Computed values

tetragonal Al₂Mo (#139) by PET-OMat-S (machine-learned potential) => lowest ω_opt(Γ) (< 0 if imaginary) 242.0 cm⁻¹
orthorhombic HfO₈Zr₃ (#25) by revPBE => calculated lowest direct bandgap 4.250 eV
trigonal CoCuPt (#156) by PBEsol => density of states N(E) averaged over approximately EF ± 0.2 eV 0.927 states/eV per atom, average band velocity magnitude at EF 3.686 10⁵ m/s, spin polarisation of the electronic states near the Fermi level -62.69 %, largest local spin magnetic moment μ_spin 1.730 μB
Zr2TiPdSi4 (Pm), -1.2% biaxial strain in the (010) plane by r2SCAN => lattice parameter a 4.976 Å, b-axis length 3.739 Å, c lattice constant 7.123 Å, theoretical density 5.627 g/cm3, mean nearest-neighbor separation 2.501 Å, min. Zr–1NN distance 2.637 Å